{"compound": "aqueous Si-O scission with F⁻ as the etching species (SiF3-OSi(OSiH3)3 cluster for SiO2)", "system": "3 added explicit waters, c(etchant) = 1 mol/L, associative path instead of the lowest path located", "method": "LC-ωPBE-D3(BJ)/SMD//B3LYP-D4", "remark": "this method missed its lab check; rough, as a constrained structure stands in for a saddle", "Gibbs energy barrier at 25 °C (largest rise from the reactants or any minimum reached first) [kJ/mol]": 41.6}